Relaxed structures from a DFT study of Sb on As's site at the As core of the perfect 60° dislocation in GaAs (F-43m)

They can include metastable forms and reference structures, such as a clean host or a free molecule. Learned potentials proposed many of the starting structures, and made any amorphous part.

The defect in the dipole's cell (As287Ga288Sb), relaxed in r2SCAN:
576
Lattice="18.9511 -19.7375 -0.8986 22.6495 19.7375 0.508 0 0 16.0337" pbc="T T T"
As 24.825 -0.432 -0.226
As 23.018 -3.706 0.016
Ga 18.339 -2.88 0.004
Ga 25.323 -2.869 0.018
Ga 23.182 -6.169 0.144
As 16.103 -3.755 0.09
As 20.645 -16.86 0.209
Ga 23.025 -16.022 0.203
As 23.19 -13.555 0.236
As 25.607 -10.268 0.232
Ga 20.929 -9.451 0.224
As 20.876 -6.991 0.166
As 27.959 -6.918 0.208
Ga 16.27 -6.196 0.226
As 30.338 -3.433 0.191
Ga 16.125 -16.037 0.269
As 16.278 -13.583 0.327
Ga 25.553 -12.758 0.252
Ga 18.582 -12.741 0.266
As 18.626 -10.286 0.268
Ga 27.954 -9.437 0.272
Ga 30.301 -5.99 0.274
Ga 14.072 -9.483 0.386
As 14.015 -7.061 0.392
Ga 11.642 -3.035 0.41
As 11.123 -0.66 0.365
As 11.788 -10.293 0.51
Ga 32.876 -2.738 0.495
Ga 9.481 -6.405 0.603
As 7.16 -7.057 0.723
As 9.476 -4.03 0.712
As 40.424 -0.437 0.665
As 33.501 -0.317 0.739
Ga 35.912 0.444 0.694
As 36.463 2.866 0.838
Ga 5.168 -2.859 0.869
Ga 8.041 0.409 0.942
Ga 1.194 0.443 1.049
Ga 32.139 3.97 1.008
Ga 34.447 7.04 0.961
As 5.664 -0.429 1.053
As 8.803 2.79 1.106
As 29.903 3.111 1.144
As 32.133 6.358 1.06
Ga 27.562 7.073 1.24
Ga 29.813 10.274 1.162
Ga 11.358 3.454 1.262
As 11.314 6.005 1.251
Ga 13.651 6.924 1.328
As 13.657 9.446 1.276
As 27.521 9.492 1.256
Ga 16.002 10.272 1.35
Ga 25.33 13.588 1.339
Ga 25.445 3.743 1.413
As 18.405 6.152 1.409
As 25.313 6.187 1.353
Ga 20.711 6.982 1.404
As 20.669 9.443 1.377
Ga 22.973 10.281 1.351
As 23.026 12.737 1.379
As 16.063 12.76 1.355
Ga 18.424 13.556 1.397
As 25.499 16.041 1.417
As 16.253 2.834 1.467
As 23.211 2.86 1.505
Ga 18.555 3.687 1.494
As 18.62 16.02 1.459
Ga 20.995 16.863 1.466
As 14.454 -0.545 1.556
Ga 16.682 0.386 1.674
Ga 23.622 0.422 1.735
As 21.368 -0.44 1.753
As 28.275 -0.356 1.775
As 19.522 -3.716 2.029
Ga 21.797 -2.88 1.99
As 26.606 -3.655 2.066
Ga 14.935 -2.933 2.077
Ga 28.95 -2.769 2.123
Ga 30.269 0.906 2.067
Ga 19.538 -16.022 2.222
Ga 22.041 -12.732 2.241
As 22.095 -10.266 2.23
Ga 24.424 -9.448 2.226
As 17.424 -7.015 2.229
As 24.39 -6.973 2.164
Ga 19.701 -6.17 2.162
Ga 26.717 -6.135 2.188
As 17.202 -16.884 2.259
As 19.712 -13.564 2.263
Ga 15.184 -12.731 2.346
As 29.119 -10.315 2.295
Ga 17.486 -9.46 2.277
As 31.476 -6.885 2.309
As 15.202 -10.297 2.375
Ga 12.871 -6.267 2.412
As 12.751 -3.853 2.399
Ga 10.643 -9.525 2.539
Ga 33.854 -6.122 2.455
As 34.014 -3.637 2.506
As 10.615 -7.128 2.596
Ga 36.451 -2.863 2.569
As 36.968 -0.433 2.687
Ga 39.35 0.421 2.677
Ga 6.064 -6.221 2.752
Ga 8.457 -3.196 2.761
Ga 32.571 0.731 2.787
As 6.142 -3.793 2.851
Ga 35.465 3.787 2.862
As 35.543 6.209 2.943
Sb 9.107 -0.691 3.039
As 2.268 -0.415 3.047
As 33.173 3.086 2.981
Ga 4.646 0.445 3.082
As 5.203 2.87 3.106
Ga 7.65 3.626 3.136
Ga 30.998 7.115 3.088
As 30.966 9.516 3.145
Ga 28.761 3.905 3.166
As 7.759 6.119 3.162
As 28.719 6.312 3.227
Ga 10.139 6.893 3.236
As 12.668 2.701 3.313
As 24.11 9.453 3.348
Ga 12.488 10.321 3.26
Ga 26.39 10.299 3.277
As 26.418 12.733 3.327
As 26.598 2.915 3.423
Ga 14.987 3.638 3.427
As 14.879 6.125 3.357
As 21.882 6.159 3.413
Ga 17.207 6.968 3.4
Ga 24.16 7.005 3.361
As 17.18 9.445 3.363
Ga 19.509 10.264 3.381
As 19.572 12.729 3.399
Ga 21.901 13.564 3.394
Ga 24.432 16.889 3.44
Ga 13.211 0.236 3.47
As 19.767 2.858 3.523
Ga 22.04 3.704 3.494
As 22.097 16.022 3.46
As 17.907 -0.445 3.728
Ga 20.165 0.412 3.716
Ga 27.045 0.499 3.726
As 24.825 -0.432 3.783
As 23.018 -3.706 4.024
Ga 18.339 -2.879 4.012
Ga 25.323 -2.868 4.026
As 16.104 -3.756 4.098
As 20.646 -16.86 4.218
Ga 23.025 -16.022 4.217
As 23.19 -13.555 4.245
As 25.607 -10.269 4.24
Ga 20.929 -9.451 4.232
As 20.876 -6.99 4.174
As 27.959 -6.918 4.217
Ga 16.271 -6.196 4.233
Ga 23.182 -6.169 4.152
As 30.337 -3.433 4.199
Ga 16.125 -16.037 4.276
As 16.278 -13.583 4.335
Ga 25.553 -12.759 4.26
Ga 18.582 -12.741 4.274
As 18.626 -10.285 4.276
Ga 27.954 -9.437 4.28
Ga 30.3 -5.99 4.282
Ga 14.072 -9.482 4.394
As 14.015 -7.061 4.398
Ga 11.672 -3.031 4.441
As 11.789 -10.293 4.519
Ga 32.876 -2.738 4.503
As 11.263 -0.647 4.503
Ga 9.486 -6.38 4.638
As 7.167 -7.048 4.731
As 40.423 -0.437 4.672
As 33.501 -0.317 4.747
Ga 35.912 0.444 4.702
As 9.49 -4 4.752
As 36.463 2.866 4.846
Ga 5.174 -2.851 4.887
Ga 32.139 3.97 5.017
Ga 34.447 7.04 4.969
As 5.692 -0.428 5.098
Ga 1.193 0.442 5.056
As 32.133 6.358 5.068
Ga 8.106 0.384 5.151
As 8.815 2.782 5.168
As 29.903 3.111 5.152
Ga 27.563 7.076 5.249
Ga 29.817 10.282 5.172
Ga 11.36 3.456 5.28
As 11.316 6.008 5.261
Ga 13.652 6.926 5.337
As 13.658 9.448 5.285
As 27.524 9.496 5.266
Ga 25.332 13.59 5.349
Ga 25.446 3.744 5.421
As 18.407 6.155 5.418
As 25.315 6.189 5.362
Ga 20.712 6.984 5.413
As 20.67 9.445 5.385
Ga 16.002 10.273 5.358
Ga 22.974 10.282 5.36
As 23.028 12.739 5.389
As 16.064 12.761 5.364
Ga 18.424 13.557 5.406
As 25.506 16.043 5.428
As 16.258 2.835 5.475
As 23.212 2.862 5.514
Ga 18.558 3.69 5.502
As 18.62 16.02 5.467
Ga 20.995 16.863 5.474
As 14.499 -0.541 5.584
Ga 16.714 0.391 5.701
Ga 23.623 0.423 5.744
As 21.368 -0.438 5.764
As 28.275 -0.356 5.783
As 19.524 -3.716 6.037
Ga 21.798 -2.879 5.998
As 26.606 -3.654 6.074
Ga 14.947 -2.935 6.092
Ga 28.95 -2.769 6.131
Ga 30.269 0.906 6.077
Ga 19.537 -16.022 6.23
Ga 22.04 -12.731 6.25
As 22.094 -10.265 6.238
Ga 24.423 -9.448 6.234
As 17.424 -7.014 6.238
As 24.39 -6.973 6.172
Ga 19.701 -6.17 6.17
Ga 26.717 -6.134 6.196
As 17.201 -16.884 6.267
As 19.711 -13.563 6.271
As 29.119 -10.313 6.304
Ga 17.486 -9.46 6.285
As 31.476 -6.885 6.317
Ga 15.184 -12.731 6.353
As 15.203 -10.297 6.383
Ga 12.882 -6.278 6.428
As 12.768 -3.869 6.422
Ga 10.645 -9.531 6.55
Ga 33.854 -6.121 6.463
As 34.014 -3.637 6.514
As 10.624 -7.135 6.612
Ga 36.45 -2.863 6.577
As 36.968 -0.433 6.694
Ga 39.35 0.421 6.685
Ga 6.078 -6.207 6.76
Ga 8.468 -3.093 6.791
Ga 32.57 0.731 6.795
As 6.165 -3.774 6.862
Ga 35.465 3.788 6.87
As 33.173 3.086 6.989
As 35.543 6.209 6.951
As 9.059 -0.727 7.126
As 2.253 -0.414 7.06
Ga 4.626 0.442 7.092
As 5.202 2.869 7.118
Ga 30.998 7.115 7.096
Ga 7.647 3.648 7.159
Ga 28.762 3.905 7.174
As 7.756 6.133 7.178
As 28.719 6.312 7.236
Ga 10.14 6.895 7.245
As 30.967 9.516 7.154
As 12.67 2.705 7.319
Ga 12.488 10.322 7.268
Ga 26.396 10.308 7.286
As 26.428 12.743 7.335
Ga 13.152 0.232 7.436
As 26.599 2.915 7.432
Ga 14.991 3.635 7.434
As 14.879 6.122 7.365
As 21.884 6.162 7.422
Ga 17.206 6.967 7.408
Ga 24.163 7.009 7.37
As 17.179 9.444 7.371
As 24.114 9.458 7.356
Ga 19.508 10.264 7.39
As 19.571 12.729 7.407
Ga 21.9 13.564 7.403
Ga 24.429 16.889 7.448
As 19.769 2.86 7.532
Ga 22.042 3.706 7.503
As 22.095 16.022 7.468
As 17.921 -0.446 7.749
Ga 20.174 0.414 7.733
Ga 27.045 0.5 7.735
As 24.825 -0.431 7.792
As 23.018 -3.705 8.032
Ga 18.347 -2.882 8.024
Ga 25.323 -2.867 8.034
As 16.112 -3.758 8.113
As 20.642 -16.859 8.227
Ga 23.022 -16.02 8.223
Ga 20.929 -9.45 8.24
As 20.876 -6.989 8.182
As 27.959 -6.917 8.225
Ga 16.275 -6.197 8.245
Ga 23.182 -6.167 8.159
As 30.337 -3.433 8.207
Ga 16.124 -16.036 8.284
As 16.278 -13.583 8.343
As 23.189 -13.553 8.254
Ga 25.55 -12.752 8.273
Ga 18.581 -12.74 8.282
As 18.626 -10.285 8.284
As 25.605 -10.263 8.251
Ga 27.954 -9.436 8.289
Ga 30.3 -5.99 8.291
Ga 14.075 -9.487 8.406
As 14.022 -7.067 8.414
Ga 11.653 -3.023 8.436
As 11.152 -0.644 8.422
As 11.791 -10.295 8.53
Ga 32.875 -2.738 8.512
Ga 9.479 -6.372 8.636
As 7.165 -7.049 8.74
As 40.417 -0.437 8.683
Ga 35.91 0.444 8.709
As 9.476 -3.989 8.754
As 33.5 -0.318 8.755
Ga 5.171 -2.854 8.89
As 36.462 2.865 8.853
Ga 32.14 3.97 9.025
Ga 34.448 7.038 8.979
As 5.703 -0.436 9.089
Ga 8.13 0.33 9.094
Ga 1.185 0.444 9.068
As 32.134 6.358 9.077
As 8.819 2.746 9.156
As 29.904 3.111 9.161
Ga 29.817 10.281 9.18
Ga 11.357 3.449 9.283
As 11.315 6.003 9.268
Ga 13.651 6.923 9.345
Ga 27.564 7.077 9.257
As 13.657 9.445 9.293
As 27.524 9.497 9.274
Ga 25.447 3.745 9.43
As 18.406 6.153 9.426
As 25.315 6.19 9.37
Ga 20.711 6.983 9.421
As 20.67 9.444 9.393
Ga 16.001 10.271 9.367
Ga 22.974 10.282 9.368
As 23.028 12.738 9.397
As 16.063 12.76 9.372
Ga 18.423 13.556 9.414
Ga 25.333 13.589 9.356
As 25.504 16.041 9.435
As 16.255 2.833 9.483
As 23.213 2.862 9.523
Ga 18.556 3.687 9.51
As 18.618 16.02 9.475
Ga 20.992 16.863 9.482
As 14.454 -0.547 9.568
Ga 16.68 0.385 9.694
As 21.373 -0.439 9.777
As 28.275 -0.356 9.792
Ga 23.626 0.424 9.755
As 19.527 -3.717 10.049
Ga 21.801 -2.88 10.009
As 26.606 -3.654 10.083
Ga 14.939 -2.931 10.096
Ga 28.95 -2.768 10.14
Ga 30.269 0.906 10.084
Ga 19.534 -16.02 10.238
As 22.093 -10.263 10.246
Ga 24.421 -9.441 10.241
As 17.427 -7.015 10.249
As 24.389 -6.968 10.18
Ga 19.704 -6.171 10.18
Ga 26.717 -6.133 10.205
As 17.199 -16.884 10.276
As 19.709 -13.562 10.279
Ga 22.037 -12.728 10.257
As 29.118 -10.316 10.312
Ga 17.488 -9.461 10.295
As 31.476 -6.886 10.326
Ga 15.186 -12.734 10.363
As 15.206 -10.3 10.394
Ga 12.876 -6.269 10.43
As 12.756 -3.857 10.419
Ga 33.853 -6.122 10.471
As 34.012 -3.637 10.523
Ga 10.643 -9.524 10.554
As 10.618 -7.126 10.613
Ga 36.448 -2.863 10.586
As 36.962 -0.433 10.704
Ga 39.342 0.422 10.693
Ga 6.076 -6.207 10.768
Ga 8.465 -3.098 10.802
Ga 32.571 0.731 10.803
As 6.16 -3.775 10.868
Ga 35.466 3.784 10.879
As 33.174 3.085 10.997
As 35.545 6.205 10.959
As 9.058 -0.732 11.108
As 2.264 -0.414 11.061
Ga 4.643 0.439 11.09
As 5.201 2.867 11.122
Ga 30.998 7.115 11.104
Ga 7.65 3.625 11.151
Ga 28.762 3.906 11.182
As 7.757 6.118 11.178
As 28.719 6.312 11.244
As 30.967 9.516 11.162
As 12.668 2.703 11.326
Ga 10.138 6.891 11.251
Ga 12.487 10.32 11.276
Ga 26.395 10.306 11.294
As 26.427 12.742 11.343
Ga 13.152 0.232 11.447
As 26.599 2.915 11.44
Ga 14.988 3.635 11.442
As 14.878 6.122 11.373
As 21.883 6.161 11.43
Ga 17.206 6.966 11.416
Ga 24.161 7.008 11.378
As 17.179 9.444 11.379
As 24.113 9.457 11.364
Ga 19.508 10.263 11.398
As 19.571 12.729 11.415
Ga 21.9 13.564 11.41
As 19.767 2.858 11.54
Ga 22.04 3.705 11.511
As 22.095 16.022 11.475
Ga 24.43 16.89 11.453
As 17.902 -0.447 11.746
Ga 20.161 0.412 11.736
Ga 27.046 0.5 11.744
As 24.828 -0.431 11.802
As 23.02 -3.705 12.043
Ga 18.34 -2.88 12.03
Ga 25.325 -2.868 12.044
As 16.105 -3.756 12.117
As 20.641 -16.859 12.233
Ga 23.02 -16.019 12.227
Ga 20.929 -9.45 12.25
As 20.878 -6.99 12.192
As 27.959 -6.917 12.233
Ga 23.183 -6.168 12.17
As 30.337 -3.433 12.216
Ga 16.124 -16.037 12.294
As 23.188 -13.552 12.259
Ga 18.581 -12.741 12.292
Ga 25.548 -12.748 12.268
As 18.627 -10.285 12.294
As 25.605 -10.261 12.253
Ga 27.954 -9.436 12.296
Ga 16.272 -6.196 12.251
Ga 30.301 -5.99 12.299
As 16.278 -13.584 12.354
Ga 14.074 -9.485 12.411
As 14.018 -7.063 12.415
Ga 11.649 -3.023 12.442
As 11.145 -0.647 12.412
As 11.791 -10.298 12.531
Ga 32.876 -2.738 12.521
Ga 9.477 -6.374 12.643
As 7.163 -7.051 12.748
As 40.416 -0.437 12.686
Ga 35.91 0.444 12.721
As 9.473 -3.991 12.764
As 33.499 -0.317 12.765
Ga 5.166 -2.856 12.896
As 36.462 2.865 12.864
Ga 32.14 3.969 13.033
Ga 34.449 7.036 12.983
As 5.702 -0.438 13.095
Ga 8.129 0.333 13.073
Ga 1.183 0.444 13.065
As 32.134 6.357 13.085
As 8.817 2.748 13.16
As 29.904 3.111 13.169
Ga 29.816 10.279 13.188
Ga 11.355 3.448 13.289
As 11.314 6.002 13.276
Ga 27.563 7.076 13.265
As 13.657 9.445 13.302
As 27.523 9.495 13.282
Ga 25.446 3.744 13.438
As 18.405 6.152 13.434
As 25.314 6.189 13.378
Ga 13.651 6.922 13.353
Ga 20.711 6.982 13.429
As 20.669 9.443 13.402
Ga 16.001 10.271 13.375
Ga 22.973 10.281 13.376
As 23.027 12.737 13.405
As 16.063 12.759 13.38
Ga 18.423 13.556 13.422
Ga 25.331 13.588 13.364
As 25.5 16.04 13.442
As 16.253 2.833 13.491
As 23.211 2.861 13.531
Ga 18.555 3.686 13.519
As 18.618 16.02 13.483
Ga 20.992 16.863 13.489
As 14.444 -0.546 13.582
Ga 16.675 0.384 13.701
As 21.367 -0.439 13.78
As 28.276 -0.357 13.801
Ga 23.622 0.423 13.761
Ga 21.797 -2.88 14.016
As 19.523 -3.716 14.055
As 26.607 -3.655 14.092
Ga 14.936 -2.932 14.102
Ga 28.951 -2.769 14.149
Ga 30.269 0.905 14.093
Ga 19.537 -16.022 14.247
As 24.391 -6.973 14.19
Ga 19.701 -6.17 14.188
Ga 26.718 -6.135 14.214
As 17.201 -16.885 14.285
As 19.712 -13.564 14.288
Ga 22.04 -12.731 14.266
As 22.095 -10.266 14.256
As 29.119 -10.314 14.32
Ga 17.486 -9.46 14.303
Ga 24.424 -9.448 14.251
As 17.424 -7.014 14.256
As 31.477 -6.885 14.334
Ga 15.184 -12.731 14.372
As 15.203 -10.297 14.401
Ga 12.876 -6.273 14.436
As 12.755 -3.861 14.422
Ga 33.854 -6.122 14.48
As 34.014 -3.637 14.531
Ga 10.645 -9.537 14.557
As 10.622 -7.143 14.609
Ga 36.451 -2.863 14.595
As 36.968 -0.433 14.713
Ga 39.35 0.42 14.703
Ga 6.073 -6.213 14.777
Ga 8.452 -3.104 14.808
Ga 32.57 0.732 14.813
As 6.151 -3.781 14.874
Ga 35.465 3.788 14.888
As 33.173 3.086 15.006
As 35.542 6.209 14.969
As 9.04 -0.732 15.089
As 2.248 -0.414 15.062
Ga 4.615 0.444 15.082
As 5.198 2.87 15.125
Ga 7.641 3.659 15.139
Ga 30.997 7.113 15.112
Ga 28.761 3.904 15.19
As 7.753 6.141 15.175
As 30.966 9.513 15.169
As 12.667 2.702 15.335
As 28.718 6.31 15.252
Ga 10.139 6.895 15.257
Ga 12.488 10.321 15.285
Ga 26.393 10.304 15.302
As 26.598 2.914 15.448
As 14.877 6.121 15.382
As 21.882 6.16 15.438
Ga 17.205 6.965 15.425
Ga 24.161 7.007 15.387
As 17.178 9.443 15.388
As 24.112 9.455 15.372
Ga 19.508 10.263 15.406
As 19.57 12.728 15.423
As 26.424 12.74 15.351
Ga 21.899 13.563 15.419
Ga 13.151 0.234 15.47
As 19.766 2.858 15.549
Ga 14.989 3.634 15.452
Ga 22.039 3.704 15.519
As 22.093 16.021 15.483
Ga 24.427 16.888 15.461
Ga 20.162 0.412 15.742
As 17.904 -0.446 15.751
Ga 27.045 0.499 15.751
